Calculated properties

At the r2SCAN+rVV10 level, antipolar orthorhombic ZrO2 (Pbca) with 6.25% of the cations replaced by Ta and 3.12% of the anions by N (fully relaxed, single Zr30Ta2O62N2 SQS) shows an O effective coordination number of 3.4 and a mean bond distance of O to its bonded neighbours of 2.143 Å.
At the r2SCAN+rVV10 level, Sc,F-codoped t-Hf0.5Zr0.5O2 (P42/nmc) with 3.12% Sc on the cation sublattice and 1.56% F on the anion sublattice (fully relaxed, single Zr16Hf15ScO63F SQS) shows an O effective coordination number of 3.3, a mean bond distance of O to its bonded neighbours of 2.146 Å, a F effective coordination number of 2.9 and a mean bond distance of F to its bonded neighbours of 2.217 Å.